Simulation summary

r2SCAN predicts that an In atom (bonded to 5 O; to 6 O without the defect; 2.48 Å from the defect) at an O vacancy (charge 0; the missing O was bonded to 2 In, 1 Ga and 1 Zn; nearest metals Ga at 1.5 Å, Zn at 1.8 Å, In at 2.0 Å, In at 2.5 Å and Zn at 3.3 Å) in amorphous InGaZnO4 quenched at 3 K/ps (remark: not checked against measurements; a learned potential made the glass; with the core hole its sign may differ) has an initial-state indium 1s core-electron binding energy minus its mean value in the film without defects of 0.04 eV and a defect-induced initial-state shift in the In 1s binding energy of the same atom of -0.12 eV.